Computed values

[r2SCAN+rVV10] Sr3Ti2O7(001) [I4/mmm] on an Al5C3N(0001) [P6_3/mmc] substrate: work of separation = 1.17 J/m², shortest distance across = 1.91 Å, interface dipole = -2.34 eV